Simulation summary

Q: What does r²SCAN give for 3C-SiC (F-43m) at a substitutional V doping level of 7.6×10²⁰/cm³ (1.56% of Si sites) (neutral dopant in a -42m configuration, repeated periodically, cell clamped at the dopant-free r2SCAN lattice, SO coupling ignored) (remark: not checked against measurements; another form is close in energy, and other methods may prefer it)?
A: The share of the conduction band edge on V is 4.6 % and the spin splitting of the conduction band edge (minority minus majority) is 0.011 eV.